DFT results

Within DFT (LDA), orthorhombic Ni$_{2}$Fe$_{2}$O (Cmmm, No. 65) is found to have a density of electronic states g(E) within roughly 0.2 eV on either side of the Fermi level of 0.859 states/eV per atom, a spin polarisation in the vicinity of the Fermi level of -39.10 % and a maximum atom-resolved spin moment of 2.736 μB.
Within DFT-PBEsol, tetragonal CuCoTi$_{2}$ (P4/mmm, No. 123) (+2% biaxial strain in the (100) plane) is found to have a density of electronic states g(E) within roughly 0.2 eV on either side of the Fermi level of 1.261 states/eV per atom, a spin polarisation in the vicinity of the Fermi level of 6.38 % and a maximum atom-resolved spin moment of 0.481 μB.
Within DFT-r2SCAN, orthorhombic PtRu$_{5}$NbTa (Pmm2, No. 25) (-3% biaxial strain in the (001) plane) is found to have a density of electronic states g(E) within roughly 0.2 eV on either side of the Fermi level of 0.949 states/eV per atom.
rhombohedral Sn$_{2}$In$_{2}$AuSb (R3m, No. 160) (+2.4% biaxial strain in the (0001) plane) was studied in DFT (LDA), where its density of electronic states g(E) within roughly 0.2 eV on either side of the Fermi level equals 0.465 states/eV per atom.
Hf2Nb2CrN5 (I4/mmm) was studied in DFT-r2SCAN, where its density of electronic states g(E) within roughly 0.2 eV on either side of the Fermi level equals 0.394 states/eV per atom, its spin polarisation in the vicinity of the Fermi level equals 13.96 % and its maximum atom-resolved spin moment equals 2.989 μB.
Within DFT-PBEsol, trigonal Al$_{2}$Hf$_{4}$CN (P-3m1, No. 164) (+1.5% biaxial strain in the (0001) plane) is found to have a density of electronic states g(E) within roughly 0.2 eV on either side of the Fermi level of 0.347 states/eV per atom, a strain energy of 5.995 meV per atom and an average in-plane stress (σ$_{xx}$ + σ$_{yy}$)/2 (tensile > 0) of 4.023 GPa.
Within revTPSS, trigonal W$_{2}$NbC$_{2}$N (P3m1, No. 156) (+3% biaxial strain in the (0001) plane) is found to have a density of electronic states g(E) within roughly 0.2 eV on either side of the Fermi level of 0.243 states/eV per atom.
HfZrSnS6 (P3m1) (at 6 GPa) was studied in DFT-PBE, where its density of electronic states g(E) within roughly 0.2 eV on either side of the Fermi level equals 0.430 states/eV per atom.